Calculated properties

Compound & Case & Method & Remark & Result \\
\hline
a bilayer of PtSSe (Se-Pt-S from the bottom) on SnS2 midway between AbC AbC and AbC BcA stacking & sites lettered from the bottom, anions in capitals, strained to a common lattice & rev-vdW-DF2 & not checked against measurements & dipole potential step (upper vacuum relative to lower vacuum) -703.8 mV \\
a bilayer of ZrSSe (Se-Zr-S from the bottom) on PtSe2 in AbC CaB stacking & sites lettered from the bottom, anions in capitals, strained to a common lattice & rev-vdW-DF2 & not checked against measurements & dipole potential step (upper vacuum relative to lower vacuum) -96.3 mV \\
a bilayer of GaSe-type GaInS2 (S-Ga-In-S from the bottom) on GaSe in AbbA AbbA stacking & sites lettered from the bottom, anions in capitals, strained to a common lattice & HSE06-D3(BJ) on r2SCAN+rVV10 geometries & not checked against measurements & dipole potential step (upper vacuum relative to lower vacuum) -375.8 mV \\
HfSSe(S-Hf-Se)/SnS₂ in AbC BcA stacking, HfSSe on top and its atoms listed from the bottom & stacking sequence read from the bottom up, capital letters denote anions, lattice-matched by strain & rev-vdW-DF2 & not checked against measurements & dipole potential step (upper vacuum relative to lower vacuum) 72.8 mV; interlayer shear mode frequency in the rigid-layer approximation 12.9 1/cm; rigid-layer LBM frequency 30.9 1/cm \\
SnSSe (Se-Sn-S from the bottom) on GaSe bilayer with the GaSe layer on AbbA and the SnSSe layer on CaB sites & stacking sequence read from the bottom up, capital letters denote anions, lattice-matched by strain & rev-vdW-DF2 & not checked against measurements & dipole potential step (upper vacuum relative to lower vacuum) -360.5 mV; interlayer shear mode frequency in the rigid-layer approximation 14.4 1/cm; rigid-layer LBM frequency 26.0 1/cm \\
a bilayer of GaSe-type Ga2SSe (S-Ga-Ga-Se from the bottom) on ZrS2 midway between AbC AbbA and AbC BccB stacking & sites lettered from the bottom, anions in capitals, strained to a common lattice & optB86b-vdW & not checked against measurements & dipole potential step (upper vacuum relative to lower vacuum) 310.4 mV \\
antiparallel GaSe-type InS/ZrSe₂ heterobilayer (InS on top) in AbC/AccA stacking & stacking sequence read from the bottom up, capital letters denote anions, lattice-matched by strain & HSE06-D3(BJ) on r2SCAN+rVV10 geometries & not checked against measurements & dipole potential step (upper vacuum relative to lower vacuum) -28.4 mV \\
a bilayer of ZrSSe (Se-Zr-S from the bottom) on SnS2 in AbC BaC stacking & sites lettered from the bottom, anions in capitals, strained to a common lattice & HSE06-D3(BJ) on r2SCAN+rVV10 geometries & not checked against measurements & dipole potential step (upper vacuum relative to lower vacuum) 2.7 mV \\
parallel bilayer of CdCl2 on GaSe midway between AbbA BcA and AbbA CaB stacking & stacking sequence read from the bottom up, capital letters denote anions, lattice-matched by strain & rev-vdW-DF2 & not checked against measurements & dipole potential step (upper vacuum relative to lower vacuum) 32.6 mV \\
bilayer of GaSe-type Ga2SSe (S-Ga-Ga-Se from the bottom) on GaSe midway between AbbA BccB and AbbA CaaC stacking & stacking sequence read from the bottom up, capital letters denote anions, lattice-matched by strain & rev-vdW-DF2 & not checked against measurements & dipole potential step (upper vacuum relative to lower vacuum) 247.7 mV \\
antiparallel bilayer of CdI₂-type ZnCl₂ on HfS₂ with AbC BaC stacking & stacking sequence read from the bottom up, capital letters denote anions, lattice-matched by strain & HSE06-D3(BJ) on r2SCAN+rVV10 geometries & not checked against measurements & dipole potential step (upper vacuum relative to lower vacuum) 40.2 mV \\
bilayer of GaSe-type In2SSe (S-In-In-Se from the bottom) midway between AbbA BaaB and AbbA CbbC stacking & site letters run upward through the stack, cations lowercase and anions uppercase & optB86b-vdW & not checked against measurements & dipole potential step (upper vacuum relative to lower vacuum) 417.4 mV \\
PtSSe (S-Pt-Se from the bottom) on GaS bilayer with the GaS layer on AbbA and the PtSSe layer on CaB sites & stacking sequence read from the bottom up, capital letters denote anions, lattice-matched by strain & optB86b-vdW & not checked against measurements & dipole potential step (upper vacuum relative to lower vacuum) 597.7 mV; interlayer shear mode frequency in the rigid-layer approximation 16.8 1/cm; rigid-layer LBM frequency 29.3 1/cm \\
antiparallel bilayer of H-WTe2 on ZrS2 midway between AbC AcA and AbC BaB stacking & stacking sequence read from the bottom up, capital letters denote anions, lattice-matched by strain & optB86b-vdW & not checked against measurements; rough, as the gap is nearly or fully closed & dipole potential step (upper vacuum relative to lower vacuum) 595.5 mV \\
parallel bilayer of CdI₂-type ZnBr₂ on SnSe₂ in AbC BcA stacking & stacking sequence read from the bottom up, capital letters denote anions, lattice-matched by strain & rev-vdW-DF2 & not checked against measurements & dipole potential step (upper vacuum relative to lower vacuum) 99.9 mV; interlayer shear mode frequency in the rigid-layer approximation 12.4 1/cm; rigid-layer LBM frequency 26.7 1/cm \\
bilayer of GaSe-type Ga2SeTe (Te-Ga-Ga-Se from the bottom) on ZrSe2 in AbC CbbC stacking & stacking sequence read from the bottom up, capital letters denote anions, lattice-matched by strain & HSE06-D3(BJ) on r2SCAN+rVV10 geometries & not checked against measurements & dipole potential step (upper vacuum relative to lower vacuum) -188.0 mV \\
bilayer of H-WSTe (S-W-Te from the bottom) midway between AbA BaB and AbA CbC stacking & site letters run upward through the stack, cations lowercase and anions uppercase & optB86b-vdW & not checked against measurements; rough, as the gap is nearly or fully closed & dipole potential step (upper vacuum relative to lower vacuum) 2590.4 mV \\
180°-twisted GeI₂ bilayer with AbC AcB stacking & site letters run upward through the stack, cations lowercase and anions uppercase & r2SCAN+rVV10 & not checked against measurements & dipole potential step (upper vacuum relative to lower vacuum) 4.8 mV; avg. ESP at upper-layer atoms minus avg. ESP at lower-layer atoms 5.4 mV; transferred electron density Δn (bottom layer → top layer) -0.20 ×10¹² cm⁻² \\
bilayer of PtSSe (S-Pt-Se from the bottom) on PtSe₂ in AbC BaC stacking & stacking sequence read from the bottom up, capital letters denote anions, lattice-matched by strain & rev-vdW-DF2 & not checked against measurements & dipole potential step (upper vacuum relative to lower vacuum) 354.5 mV; interlayer shear mode frequency in the rigid-layer approximation 19.9 1/cm; rigid-layer LBM frequency 29.5 1/cm \\
bilayer of H-MoSTe (S-Mo-Te from the bottom) in AbA BaB stacking & site letters run upward through the stack, cations lowercase and anions uppercase & optB86b-vdW & not checked against measurements; rough, as the gap is nearly or fully closed & dipole potential step (upper vacuum relative to lower vacuum) 2569.4 mV; interlayer shear mode frequency in the rigid-layer approximation 18.3 1/cm; rigid-layer LBM frequency 31.5 1/cm \\
bilayer of GaSe-type Ga2SSe (S-Ga-Ga-Se from the bottom) midway between AbbA BccB and AbbA CaaC stacking & site letters run upward through the stack, cations lowercase and anions uppercase & optB86b-vdW & not checked against measurements & dipole potential step (upper vacuum relative to lower vacuum) 503.5 mV \\
a bilayer of α-In2Se3-type In2Te3 (fourfold side down) midway between AbBcA BcCaB and AbBcA CaAbC stacking & sites lettered from the bottom, anions in capitals & optB86b-vdW & not checked against measurements; rough, as the gap is nearly or fully closed; a layer's own planes slip at some shifts, so it may keep its form only by symmetry & dipole potential step (upper vacuum relative to lower vacuum) -1401.8 mV \\